* GaInCu₂Co₂ (P6̄m2, hexagonal): PET-OMat-S (machine-learned potential) enthalpy of formation 0.11 eV atom⁻¹
* BaSrO2 (P4/mmm): GGA-PBE enthalpy of formation -2.56 eV atom⁻¹
* InB₃N₄ (Imm2, orthorhombic): LDA (remark: doubtful: it includes the strain energy of another functional's geometry) enthalpy of formation -0.80 eV atom⁻¹
* indium(II) selenide (InSe) (Pnma, orthorhombic): MACE-MPA-0 (machine-learned potential) enthalpy of formation -0.42 eV atom⁻¹ [measured: InSe (phase not stated): formation enthalpy = -28 kcal/mol, or -0.607 eV/atom (298 K)]
* SbGaB2N4 (Amm2): LDA (remark: doubtful: it includes the strain energy of another functional's geometry) enthalpy of formation -0.21 eV atom⁻¹
* Co2CuNi (Cmmm): revTPSS (remark: doubtful: it includes the strain energy of another functional's geometry) enthalpy of formation 0.10 eV atom⁻¹
* CSi₁₁ (P3m1, trigonal): r²SCAN enthalpy of formation 0.18 eV atom⁻¹
* YScInN3 (I4mm): SCAN enthalpy of formation -1.34 eV atom⁻¹
* GeOS (P4/nmm, tetragonal): PBE+D3(BJ) enthalpy of formation -0.42 eV atom⁻¹
* TeMoO₆ (Cmcm, orthorhombic): GGA-PBE (remark: doubtful) enthalpy of formation -1.30 eV atom⁻¹
* WGeSi (C2/m): r²SCAN enthalpy of formation -0.08 eV atom⁻¹
* Al₂PtTi (Pmc2₁, orthorhombic): GGA-PBEsol enthalpy of formation -0.61 eV atom⁻¹
* Ag4PdNiSn2 (P-4m2): PET-OMat-S (machine-learned potential) (remark: doubtful: it relaxed to a cell whose proportions differ from the given one's by over 8%) enthalpy of formation -0.10 eV atom⁻¹
* Zn₃HgMgS₅ (R3m, rhombohedral): r²SCAN (remark: doubtful: it includes the strain energy of another functional's geometry) enthalpy of formation -0.93 eV atom⁻¹
* NbVO₂Se₂ (Cmmm, orthorhombic): BLYP (remark: doubtful: it includes the strain energy of another functional's geometry) enthalpy of formation -1.44 eV atom⁻¹
* Al₂Ga₄N₃Sb₃ (Cm, monoclinic): r²SCAN enthalpy of formation -0.22 eV atom⁻¹
* Ge₂SbScTe₅ (P3m1, trigonal): MACE-MPA-0 (machine-learned potential) (remark: doubtful: it includes the strain energy of another functional's geometry) enthalpy of formation -0.42 eV atom⁻¹
* ZnSc2O4 (Fd-3m): GGA-PBE enthalpy of formation -2.92 eV atom⁻¹
* AlGaIn₂S₆ (R3, rhombohedral): GGA-PBEsol enthalpy of formation -0.70 eV atom⁻¹
* yttrium orthoniobate (YNbO₄) (Imm2, orthorhombic): TPSS (remark: doubtful: it includes the strain energy of another functional's geometry) enthalpy of formation -2.97 eV atom⁻¹
* GeNbCSn (P3m1, trigonal): MACE-MPA-0 (machine-learned potential) enthalpy of formation 0.50 eV atom⁻¹
* TiMoS2Se2 (P3m1): PET-MAD-S 1.6 (machine-learned potential) (remark: doubtful: it includes the strain energy of another functional's geometry) enthalpy of formation -1.04 eV atom⁻¹
* zinc silicon nitride (ZnSiN₂) (P6̄m2, hexagonal): r2SCAN+D3(BJ)-ATM enthalpy of formation 0.32 eV atom⁻¹
* CuSn4 (Ccce): GGA-PBEsol enthalpy of formation -0.03 eV atom⁻¹